Calculated properties

hexagonal GaS (space group P-6m2), 2D sheet, 1-layer / r²SCAN+rVV10 / conduction band minimum below the vacuum level 3.70 eV
(11-20)-oriented trigonal Ga2PAs surface (space group P3m1), slab thickness = 7.9 Å / HSE06@PBE / conduction band minimum below the vacuum level 3.55 eV